Simulation summary

formula & system & functional & remark & F-F distance at the transition state, a bond that the reaction breaks [angstrom] & minimum possible magnitude of the TS imaginary frequency [cm⁻¹] \\
\hline
Si(111) with one Cl on each top Si atom & etch step F2(g) → F (on its neighbour Si) + F (on the site's own Si), with the surface's Si-Si and Si-Si (the named bond) parted, and Si-Cl formed (the first reaction of F2 near the Si-Si back bond of (*Si)2SiCl2; once the site has reacted with 1 Cl2), lateral cell area of 1.15 nm² & r²SCAN+rVV10 & a structure isn't fully relaxed; an adsorbed atom starts beneath the surface; includes the strain of a crowded layer & 1.48 & 165 \\